Computed values

Compound & Space group & System & Method & Remark & Result & observed \\
\hline
t-O2Zr & - & (1 0 0) surface, t_film = 5.4 Å & HSE06@PBE & - & ionization potential (IP) 5.89 eV & - \\
ReCoP & Pnma & (010) surface, 5.7 Å film & vdW-DF-C09 & - & density of electronic states g(E) within roughly 0.2 eV on either side of the Fermi level 1.148 states/eV per atom & - \\
MgScPtSi & P63mc & (10-10) surface, 11.2 Å film & LDA & - & density of electronic states g(E) within roughly 0.2 eV on either side of the Fermi level 0.360 states/eV per atom & - \\
MoSSeTe2W & P1 & Ta on the Mo site (Ta_Mo) (site 2 of 2), substitution level 1/4 & r2SCAN+D3(BJ) & - & substitutional energy -0.25 eV & - \\
fcc Co & - & (1 1 1) surface, t_film = 12.0 Å & LDA & - & work function Φ 4.94 eV & Co (fcc, Fm-3m): work function 5 eV \\
S4TiV & P2/m & 2D slab, layer number N = 1 & PBE+D3(BJ) & - & E_f -1.06 eV per atom & - \\
InGa2P2As & Imm2 & Se substituting for As, 1 in 5 & MACE-MPA-0 (machine-learned potential) & - & substitutional energy -0.29 eV & - \\
FePd & R-3m & (11-20) surface, 4.0 Å film & PBEsol & doubtful: differences from other cells or methods may come from unequal k-meshes, smearings or other settings & maximum atom-resolved spin moment 2.975 μ_B & - \\